Relaxed structures from a DFT study of interstitial C near the interface of SiO2 on 4H-SiC(1-100)

They can include metastable forms and reference structures, such as a clean host or a free molecule. Learned potentials proposed many of the starting structures, and made any amorphous part.

A periodic cell (C161H8O138Si224, charge -1, net moment 1 μB), relaxed in HSE06:
531
Lattice="12.3112 10.0772 0 -12.3112 10.0772 0 -0.1149 0.7693 25.09" pbc="T T T"
Si -4.684 5.168 0.196
Si 4.53 5.28 0.188
C -4.542 7.073 0.203
C 7.774 7.07 0.208
C -7.7 7.195 0.162
C 4.612 7.193 0.168
H -9.279 10.028 0.187
H 3.042 10.025 0.18
Si -4.678 15.242 0.204
Si 4.532 15.359 0.187
Si 1.48 5.292 0.328
C 1.494 7.182 0.253
Si 1.483 15.367 0.326
C 1.491 17.257 0.251
Si -1.563 5.143 0.371
C -1.566 7.035 0.381
Si -1.559 15.221 0.377
C -1.562 17.113 0.39
Si 3.026 2.784 1.134
C -3.16 4.54 1.143
Si -9.253 7.761 1.14
Si -6.143 7.771 1.062
Si 3.061 7.761 1.142
Si 6.172 7.77 1.063
Si -6.217 12.769 1.148
Si 3.031 12.863 1.126
C -3.156 14.617 1.148
C -6.235 14.655 1.061
C 6.078 14.655 1.061
Si -0.017 2.645 1.173
Si -3.127 2.695 1.244
C -0.01 4.532 1.187
C 3.035 4.677 1.195
Si -3.097 7.756 1.209
Si -0.029 7.758 1.196
Si 9.217 7.755 1.216
C -9.269 9.629 1.21
C -0.076 9.636 1.204
C 3.047 9.629 1.204
C -6.145 9.655 1.17
C -3.121 9.652 1.191
C 6.173 9.654 1.173
C 9.193 9.651 1.2
Si -0.014 12.723 1.168
Si -3.126 12.772 1.239
Si 6.1 12.769 1.151
C -0.005 14.61 1.189
C 3.038 14.756 1.193
Si -0.026 17.834 1.204
C -0.076 19.712 1.212
C 1.529 2.085 2.041
Si -7.72 10.279 2.032
Si 1.502 10.27 2.046
Si 4.596 10.28 2.029
C -7.762 12.178 2.011
C 1.533 12.163 2.031
C 4.553 12.179 2.008
C -1.569 2.078 2.085
Si -10.812 10.269 2.057
Si -4.65 10.266 2.098
Si -1.59 10.262 2.101
Si 7.666 10.266 2.106
Si 10.723 10.261 2.113
C -4.682 12.163 2.071
C -1.567 12.156 2.076
C 7.633 12.162 2.081
Si -6.202 5.217 2.883
Si -3.135 5.211 2.927
Si 6.107 5.218 2.882
C -6.165 7.116 2.858
C 3.053 7.137 2.926
C 6.149 7.116 2.859
Si -3.134 15.288 2.929
C 3.052 17.215 2.926
Si -0.032 5.199 2.958
Si 3.042 5.251 2.958
C -3.109 7.106 2.956
C -0.028 7.099 2.95
Si -0.028 15.276 2.96
Si 3.045 15.328 2.957
C -3.106 17.184 2.963
C -0.026 17.176 2.959
Si -1.574 2.702 3.845
Si 1.508 2.705 3.824
C -4.671 4.593 3.81
C -1.588 4.589 3.822
C 1.507 4.595 3.847
C 4.581 4.6 3.809
Si -4.653 7.734 3.818
Si -1.569 7.73 3.841
Si 1.51 7.747 3.828
Si 7.66 7.736 3.823
Si -7.711 7.751 3.79
Si 4.602 7.752 3.787
C -10.815 9.633 3.832
C -7.722 9.64 3.81
C -4.652 9.622 3.848
C 1.498 9.634 3.818
C 4.596 9.64 3.804
Si -7.747 12.786 3.803
Si -4.669 12.783 3.828
Si -1.573 12.78 3.836
Si 1.513 12.783 3.816
Si 4.569 12.787 3.801
Si 7.647 12.783 3.841
C -4.674 14.671 3.806
C -1.586 14.667 3.821
C 1.512 14.673 3.847
C 4.585 14.678 3.81
Si -1.567 17.808 3.849
Si 1.511 17.822 3.836
C -1.582 9.619 3.85
C 7.665 9.623 3.857
C 10.732 9.619 3.866
Si -0.036 0.183 4.732
C -0.034 2.08 4.715
Si -9.268 10.26 4.706
Si -6.194 10.263 4.712
Si -3.117 10.257 4.728
Si -0.037 10.261 4.712
Si 3.047 10.261 4.693
Si 6.119 10.264 4.715
Si 9.198 10.258 4.746
C -9.273 12.156 4.703
C -6.208 12.157 4.689
C -3.122 12.155 4.702
C -0.031 12.158 4.701
C 3.043 12.157 4.694
C 6.107 12.158 4.697
C 9.195 12.155 4.725
Si -4.662 5.224 5.594
Si -1.584 5.223 5.601
Si 1.496 5.226 5.621
Si 4.578 5.227 5.586
C -7.721 7.123 5.574
C -4.655 7.115 5.592
C -1.576 7.113 5.608
C 1.503 7.119 5.606
C 4.591 7.123 5.57
C 7.655 7.119 5.597
Si -4.665 15.305 5.589
Si -1.583 15.301 5.6
Si 1.5 15.302 5.621
Si 4.582 15.303 5.588
C -1.575 17.192 5.617
C 1.504 17.197 5.614
Si -0.046 2.704 6.489
Si 3.03 2.704 6.474
C -3.117 4.593 6.486
C -0.054 4.593 6.498
C 3.041 4.594 6.494
Si -6.188 7.743 6.478
Si -3.115 7.741 6.49
Si -0.042 7.742 6.497
Si 3.05 7.743 6.479
Si 6.119 7.747 6.48
C -9.274 9.629 6.483
C -6.192 9.631 6.48
C -3.115 9.628 6.489
C -0.044 9.63 6.474
C 3.042 9.629 6.46
C 6.119 9.634 6.482
C 9.2 9.632 6.513
Si -6.201 12.781 6.457
Si -3.121 12.783 6.471
Si -0.042 12.781 6.476
Si 3.035 12.781 6.468
Si 6.11 12.78 6.468
Si 9.198 12.781 6.5
C -6.205 14.67 6.464
C -3.121 14.674 6.475
C -0.051 14.672 6.493
C 3.046 14.673 6.494
C 6.111 14.668 6.47
Si -3.117 17.821 6.498
Si -0.041 17.817 6.509
Si 3.051 17.817 6.488
C -0.041 19.705 6.504
Si 1.497 10.258 7.344
C -7.736 12.154 7.325
C -4.663 12.156 7.338
C -1.587 12.164 7.349
C 1.494 12.154 7.343
C 4.574 12.157 7.331
C -1.571 2.086 7.401
C 1.485 2.076 7.358
Si -10.815 10.258 7.38
Si -7.732 10.257 7.358
Si -4.65 10.262 7.366
Si -1.576 10.265 7.37
Si 4.572 10.262 7.353
Si 7.654 10.264 7.38
Si 10.739 10.264 7.405
C 7.651 12.157 7.357
C -6.179 7.114 8.246
C 6.121 7.121 8.249
Si -6.208 15.307 8.233
Si 6.108 15.299 8.241
Si -3.115 5.227 8.267
Si -0.066 5.225 8.281
Si 3.039 5.224 8.281
C -3.113 7.117 8.264
C -0.054 7.113 8.274
C 3.05 7.113 8.259
Si -3.121 15.309 8.257
Si -0.061 15.298 8.279
Si 3.043 15.296 8.283
C -3.12 17.201 8.271
C -0.052 17.192 8.288
C 3.052 17.192 8.27
Si 1.472 2.694 9.128
C -4.668 4.593 9.099
C 1.473 4.583 9.145
Si -4.646 7.747 9.149
Si 1.499 7.743 9.128
Si 4.593 7.747 9.146
C -7.726 9.61 9.121
C -4.639 9.632 9.135
C -1.571 9.635 9.134
C 1.486 9.615 9.089
C 4.565 9.625 9.112
Si -7.734 12.785 9.078
Si -4.666 12.784 9.105
Si -1.594 12.789 9.127
Si 1.48 12.769 9.121
Si 4.563 12.781 9.094
Si 7.645 12.783 9.127
C -4.674 14.674 9.084
C 1.478 14.661 9.138
Si -1.572 2.713 9.191
C -1.597 4.606 9.216
C 4.591 4.6 9.167
Si -7.701 7.723 9.151
Si -1.589 7.755 9.173
Si 7.652 7.753 9.154
C -10.823 9.623 9.158
C 7.654 9.637 9.152
C 10.741 9.633 9.182
C -1.604 14.682 9.19
C 4.594 14.671 9.169
Si -1.595 17.818 9.189
Si 1.501 17.811 9.154
C -9.273 12.121 9.908
C -6.218 12.145 9.943
C 3.04 12.138 9.946
Si -9.261 10.222 10.007
Si 2.999 10.248 9.99
Si -6.188 10.261 9.985
Si -3.09 10.274 10.025
Si -0.016 10.275 10.022
Si 6.085 10.265 9.995
Si 9.195 10.272 10.047
C 6.089 12.147 9.956
C -3.137 12.157 9.985
C -0.074 12.168 9.987
C 9.183 12.156 10.016
C -0.027 2.092 10.113
Si -0.036 20.338 10.091
Si -4.676 5.233 10.847
Si -4.682 15.315 10.83
Si 1.464 5.236 10.911
C -7.658 7.097 10.939
C -4.634 7.134 10.932
C 1.5 7.117 10.899
C 4.614 7.15 10.943
C 7.648 7.138 10.935
Si 1.474 15.281 10.914
C 1.507 17.183 10.922
Si 4.618 5.242 10.979
Si -1.603 5.271 11.024
C -1.593 7.173 10.987
Si -1.601 15.306 11.007
Si 4.625 15.269 10.989
C -1.614 17.209 10.995
Si -9.289 12.777 11.604
C 3.013 4.588 11.734
C -6.167 9.675 11.749
Si 2.977 12.711 11.72
Si 6.048 12.742 11.71
Si -6.259 12.757 11.692
C -3.202 4.57 11.788
Si 3.032 7.748 11.781
Si -6.138 7.799 11.832
Si -0.004 7.798 11.789
Si 6.133 7.821 11.834
C -9.243 9.561 11.787
C 2.864 9.642 11.782
C -3.049 9.702 11.816
C 0.107 9.668 11.821
C 6.049 9.688 11.765
C 9.188 9.689 11.832
Si -0.049 12.735 11.796
Si -3.12 12.755 11.758
Si 9.198 12.762 11.787
C -6.124 14.633 11.836
C -3.209 14.637 11.759
C 3.005 14.62 11.756
Si -0.037 17.809 11.811
Si 3.092 17.76 11.77
Si -0.025 2.753 11.931
C -0.062 4.652 11.933
Si -3.129 7.833 11.859
C 1.487 10.362 11.942
C 6.197 14.619 11.854
C -0.046 14.659 11.903
Si -3.16 17.888 11.866
C -0.031 19.683 11.889
C 1.47 11.78 12.364
Si -7.718 10.28 12.636
Si -4.638 10.338 12.643
C -7.806 12.171 12.574
C -4.724 12.203 12.604
C 7.595 12.195 12.617
C 1.607 2.048 12.654
C -1.589 2.078 12.71
Si -10.748 10.216 12.684
Si 4.459 10.287 12.678
Si 7.594 10.332 12.655
C -1.6 12.158 12.656
C 4.519 12.176 12.653
Si -1.469 10.3 12.787
Si 10.741 10.28 12.786
O -3.633 4.946 13.142
O -3.627 15.022 13.113
O 3.22 6.938 13.217
O 3.227 16.99 13.221
O -0.053 7.123 13.287
O -0.057 17.111 13.294
Si 2.963 5.346 13.434
Si 2.995 15.387 13.441
O -5.914 7.509 13.463
O 6.37 7.513 13.459
O -3.334 7.572 13.486
Si -5.167 14.526 13.491
Si 7.14 14.517 13.522
O -3.356 17.645 13.498
Si 0.073 5.535 13.613
Si 0.09 15.51 13.599
H -1.664 2.464 13.735
H -1.591 12.582 13.666
O -5.003 12.916 13.847
O 2.126 2.513 13.936
O 7.321 12.904 13.854
H -7.678 9.833 14.042
H 4.574 9.783 14.057
Si -8.548 12.868 14.108
O 1.546 5.233 14.187
O -10.569 9.718 14.216
O -4.688 9.742 14.159
O 7.586 9.733 14.172
O 1.571 15.228 14.175
O 3.985 4.417 14.302
Si -4.634 8.119 14.32
Si 7.646 8.11 14.322
O -1.498 9.785 14.35
Si 1.283 11.568 14.341
Si 4.072 12.91 14.295
O 4.108 14.567 14.279
O 10.823 9.815 14.359
O 2.008 10.01 14.492
O 2.564 12.562 14.692
O -0.918 5.162 14.836
O -0.906 15.14 14.815
O -5.702 15.209 14.817
O 6.591 15.132 14.875
O -8.077 12.194 15.474
O 4.908 12.43 15.581
O 2.85 17.848 15.747
Si 1.799 19.093 15.665
O 2.898 7.813 15.788
Si 1.882 9.098 15.8
O 7.681 7.846 15.918
O -4.62 7.867 15.916
Si -1.074 9.431 15.881
Si -1.098 19.508 15.888
O 0.333 8.616 15.966
O 0.27 18.628 15.971
Si -0.884 4.736 16.395
Si -0.896 14.751 16.386
Si -6.132 15.251 16.369
Si 6.21 15.305 16.435
O -1.229 3.155 16.465
O 5.161 6.428 16.53
O -7.114 6.5 16.485
O -1.295 13.194 16.516
O -2.281 8.614 16.577
O -2.323 18.786 16.627
O -9.984 10.122 16.74
Si -8.256 7.569 16.83
O 11.546 10.742 16.753
Si 4.079 7.569 16.877
O -0.898 10.678 16.879
Si -8.041 12.938 16.909
Si 4.455 12.99 17.037
O -6.749 13.878 16.963
O 3.034 3.874 17.118
O 0.567 4.953 17.111
O -4.651 5.316 17.072
O -7.636 9.071 17.088
O 2.359 10.038 17.055
O 3.087 13.851 17.138
O 0.571 14.957 17.086
O -4.746 15.312 17.144
O -2.003 5.511 17.243
Si -3.739 8.369 17.221
Si 8.53 8.366 17.233
O 4.755 9.045 17.162
O -2.046 15.574 17.163
O 5.59 14.095 17.325
Si -0.564 2.065 17.455
Si -0.584 12.105 17.47
O 0.987 2.443 17.706
Si -8.678 10.182 17.708
O 0.981 12.457 17.674
Si 1.606 3.936 17.838
Si 1.628 13.935 17.803
Si 3.759 10.162 17.858
O -8.071 11.67 17.919
Si -3.413 5.573 18.022
O 7.802 9.643 17.974
O -4.458 9.661 17.952
O 4.363 11.66 17.966
Si -3.434 15.615 17.991
O 3.31 17.22 18.21
O 3.313 7.17 18.254
O -3.625 17.218 18.319
O -3.608 7.173 18.35
O -1.23 2.143 18.917
O -1.193 12.247 18.958
O -3.406 14.461 19.149
O -3.45 4.391 19.15
O -9.082 9.633 19.179
O 1.857 4.329 19.382
O 3.469 9.631 19.364
O 1.845 14.351 19.356
Si -8.941 8.056 19.546
Si -4.253 10.221 19.492
Si 8.024 10.211 19.51
Si 3.428 8.026 19.623
O -2.687 9.818 19.651
O 9.594 9.806 19.655
O -4.389 11.881 19.778
O 7.891 11.874 19.788
O 4.871 7.641 20.223
O -7.47 7.808 20.152
Si -3.717 13.341 20.31
Si 8.556 13.345 20.309
O -0.578 8.194 20.362
O -0.586 18.269 20.352
Si -1.015 2.184 20.519
O 2.121 7.677 20.479
O -5.27 9.333 20.458
O 7.014 9.318 20.475
O 2.112 17.742 20.452
Si -0.988 12.261 20.552
Si -1.607 9.399 20.768
Si -1.62 19.469 20.76
Si 1.233 4.355 20.868
Si 1.248 14.422 20.851
O 0.205 3.116 21.007
O 0.445 5.769 21.035
O 0.453 15.837 21.007
O -2.395 2.819 21.067
Si 0.653 7.377 21.069
Si -6.179 8.098 21.071
Si 6.151 8.059 21.107
O -0.753 10.745 21.084
O 11.538 10.748 21.057
O -2.374 12.891 21.096
O 0.229 13.186 21.061
Si 0.648 17.445 21.053
O -5.368 6.7 21.259
O 7.012 6.7 21.295
O -4.49 14.266 21.44
O 7.788 14.271 21.439
O 2.468 14.251 21.941
O 2.444 4.151 21.959
O -2.602 8.971 21.959
O 9.713 8.96 21.963
Si -4.509 5.658 22.171
Si -4.46 15.716 22.192
O -3.067 6.429 22.363
O -3.019 16.486 22.397
O -6.81 8.38 22.528
O 0.646 7.897 22.586
O 5.517 8.369 22.555
O 0.649 17.968 22.57
Si -2.923 7.892 23.081
O -9.373 8.978 23.138
O 2.945 8.977 23.141
Si -2.902 17.96 23.093
Si 2.743 4.512 23.507
Si 2.751 14.596 23.496
Si -7.833 8.94 23.623
Si 4.483 8.939 23.633
O -4.995 5.475 23.72
Si 1.415 8.795 23.663
O -11.554 10.295 23.703
O 0.766 10.301 23.704
O -4.968 15.532 23.733
Si 1.407 18.866 23.658
O 4.091 5.423 23.77
O -7.35 10.505 23.757
O 4.966 10.504 23.762
O 4.097 15.507 23.767
O 1.457 5.421 23.921
O -4.296 8.24 23.922
O 8.033 8.23 23.928
O -1.822 10.946 23.913
O 10.49 10.945 23.916
O -4.668 10.981 23.879
O 7.649 10.974 23.882
O 1.462 15.498 23.917
H -1.628 5.498 24.05
O -1.654 8.111 24.068
H -1.617 15.573 24.058
O -1.635 18.197 24.078
Si -0.332 1.03 24.586
O 2.856 3.266 24.578
Si -0.331 11.112 24.58
Si -6.142 11.2 24.571
Si 6.176 11.198 24.575
Si -3.245 11.285 24.619
Si 9.069 11.282 24.627
O 2.866 13.349 24.569
O -0.096 2.647 24.786
O -0.094 12.728 24.78
O -6.357 12.806 24.759
O 5.968 12.805 24.763
O -3.233 12.905 24.828
O 9.079 12.901 24.835
